First-principles data

- monoclinic HfO2 [P21/c], Lu on Hf's site next to Nb on Hf's site, charge -1, spin 1/2, about C1 symmetry, nucleus: Hf with 7 O at 2.04 to 2.24 Å, 3.41 Å from the atom with the most spin: DD-PBE0 on HSE06 geometries spin-up minus spin-down electron count in the atom's Voronoi cell 0.006 electrons
- H interstitial in 4:1:1 (In:Ga:Sn) amorphous In-Ga-Sn oxide, 155-atom supercell, sample 2: DFT-HSE06 (remark: a learned potential made the glass; not checked against measurements; the RPA puts such levels lower in energy) +1/-1 charge-state transition level measured downward from the CBM (each charge at its preferred site, non-hydride configurations excluded at -1) -1.13 eV, thermodynamic (+1/-1) level measured downwards from the conduction band minimum, with the site optimized separately for each charge state -0.52 eV
- theta-Al2O3, fluorine–hydrogen defect pair (F_{O}–H_{i}), charge +1, spin 1/2, on the O site with 3 Al at a mean 1.83 Å, about C1 symmetry, nucleus: Al with 3 O at 1.73 to 1.77 Å, 1 F at 1.86 Å and 1 H at 1.98 Å, 1.98 Å from the atom with the most spin: PBEsol on HSE06 geometries (remark: this charge is never the stable one; the isotropic part lacks core polarization) a_iso(²⁷Al) 72.7 MHz, axial part b of the aluminum-27 hyperfine interaction (A∥ = A_iso + 2b) 10.8 MHz
- vacant O site near the boundary between Al2O3 and GaN(0001), GaN(0001)/a-Al2O3, Ga face, interface 1, distance 1.1 Å into a-Al2O3: TASK (remark: one site in one model; shallow levels aren't counted; includes a wider rearrangement of the stack; a lower structure may be missing) energetically favoured charge state with EF at the top of the GaN valence band 2 e, lowest-energy charge state with the Fermi level at the GaN CBM 0.00 e
- a shorted capacitor of polar (Pca21) Hf0.5Zr0.5O2 (111) between Ir(111) electrodes, 6 cation planes thick, ordered alloy, fcc Ir strained to fit the film, abrupt single-domain model, polarization counted from cubic fluorite, with 1/2 O removed and 1/2 N added for each outermost cation at its top interface, polarized away from the top interface: LDA on r²SCAN+rVV10 geometries (remark: not checked against measurements) through-thickness electric field in the film (positive along P, negative against it) 1.7 MV/cm
- GeO2/Ge(001) interface with a nearby oxygen vacancy, 2.1 Å into the amorphous GeO2 from interface 1, total charge +1, reaction: Ge-H-Ge → Ge-Ge + H on a nearby anion: HSE06 + transition-state theory with a kT/h prefactor (remark: one path at one site in one model; not checked against measurements) log10 of the forward rate constant (s⁻¹) from the ZPE-corrected barrier at 125 °C -3.2, log10 of the forward rate constant (s⁻¹) from the ZPE-corrected barrier at 400 °C 3.6
- α-cristobalite SiO2(101) slab with single (Q3) silanols at a coverage of 4.9 nm⁻², Sb atom (in C10H28GeO2SbSi2; bonded to 2 Si and Ge) of the adsorbed product of the step O-Ge(OEt)3* + Sb(SiMe3)3 → O-Ge(OEt)2(Sb(SiMe3)2)* + SiMe3(OEt) (earlier: Ge(OEt)4 binds at O-H and loses OEt as EtOH), adsorbed at a surface density of 0.61 × 10¹⁴ per cm²: r²SCAN ΔSCF on r²SCAN+rVV10 geometries (remark: not checked against measurements; the product may have lower forms; less sure, as electrons probably drifted into a level that the hole pulls down) core-level Sb 3d5/2 binding-energy shift (relative to Sb bonded to 3 Si in gaseous Sb(SiMe3)3) 1.05 eV, final-state (screening) part of the Sb 3d5/2 shift (relative to Sb bonded to 3 Si in gaseous Sb(SiMe3)3) -0.57 eV
- RhCl(PF3)2 on the (111) surface of rhodium precovered with 5.1 oxygen atoms per nm², supercell area of 1.57 nm²: optB88-vdW//rev-vdW-DF2 (remark: the same calculation in rev-vdW-DF2 missed its lab check on clean surfaces; it may split as it lands) ΔΔE_ads vs. clean surface (positive = weaker binding) 0.62 eV
- gaseous TeCl(NEt2), name: chloro(diethylamido)tellurium: ωB97X-D3(BJ) net Hirshfeld charge on the Te atom 0.25 e, net Hirshfeld charge on the Cl atom -0.21 e, q_Hirshfeld(NEt2) -0.04 e
- silylation channel of the gas-phase VOCl3 + SiH2Cl2 reaction leading to VO(SiHCl2)Cl2 + HCl: ωB97M-V//ωB97X-D3(BJ) (remark: not checked against measurements; a species has a lower, rearranged form) enthalpy of reaction at 298 K 88.3 kJ/mol, ΔGr at 1 bar and 100 °C 90.1 kJ/mol, ΔGr at 1 bar and 200 °C 91.6 kJ/mol, ΔGr at 1 bar and 300 °C 93.2 kJ/mol, ΔGr at 1 bar and 400 °C 94.8 kJ/mol
- the gas-phase dissociative ionization e⁻ + ZrPh(OMe)3 → Zr(OMe)3 + Ph⁺ + 2 e⁻: B2GP-PLYP-D3(BJ)//ωB97X-D3(BJ) (remark: not checked against measurements) 0 K thermochemical limit for the reaction 11.79 eV
- Si(100)-(2×1) with one Si–NH2 and one Si–H on every dimer (same-side NH2 ordering along the row), reaction N-H* + SiH2(NEt2)2 → N-SiH2(NEt2)* + HNEt2 (first ligand exchange), cell area 1.18 nm²: HSE06-D3(BJ)//r²SCAN+rVV10 (remark: crowded by its periodic images; its k-points omit Γ, so the gap may be too wide) theoretical E_gap (thin slab, incl. surface states, TS) 1.83 eV